Simulation summary

At the optB86b-vdW on r²SCAN geometries level, vacancy-assisted potassium migration in pentatitanium trisilicide (P6_3/mcm) (on Ti's site, paired with a vacancy of Ti) (remark: not checked against measurements) shows a binding energy of the solute–vacancy pair (positive values mean binding) of 0.48 eV.
At the r²SCAN level, vacancy-assisted molybdenum migration in purple plague (Fm-3m) (on Al's site, paired with a vacancy of Al) (remark: not checked against measurements; may not be converged with the cell's size) shows a binding energy of the solute–vacancy pair (positive values mean binding) of 1.16 eV.
According to r²SCAN, K migration by the vacancy mechanism in CoSi2 (Fm-3m) (on Si's site, paired with a vacancy of Si) (remark: not checked against measurements; the host rearranges differently round the pair and the lone vacancy) has a binding energy of the solute–vacancy pair (positive values mean binding) of 4.06 eV.
According to r²SCAN, Ir migration by the vacancy mechanism in NbSi2 (P6222) (on Nb's site, paired with a vacancy of Nb) (remark: not checked against measurements) has a binding energy of the solute–vacancy pair (positive values mean binding) of 0.49 eV.
At the RPBE on r²SCAN geometries level, Sb migration by the vacancy mechanism in TiC (Fm-3m) (on C's site, paired with a vacancy of C) (remark: not checked against measurements) shows a binding energy of the solute–vacancy pair (positive values mean binding) of 0.17 eV.
At the PBEsol on r²SCAN geometries level, vacancy-assisted antimony migration in tungsten carbide (P-6m2) (on C's site, paired with a vacancy of C) (remark: not checked against measurements) shows a binding energy of the solute–vacancy pair (positive values mean binding) of 0.22 eV.
At the RPBE on r²SCAN geometries level, Li migration by the vacancy mechanism in Ni2Al3 (P-3m1) (on Ni's site, paired with a vacancy of Ni) (remark: not checked against measurements) shows a binding energy of the solute–vacancy pair (positive values mean binding) of 0.06 eV.
At the r²SCAN level, vacancy-assisted manganese migration in hafnium diboride (P6/mmm) (on Hf's site, paired with a vacancy of Hf) (remark: not checked against measurements; may not be converged with the cell's size) shows a binding energy of the solute–vacancy pair (positive values mean binding) of -0.24 eV.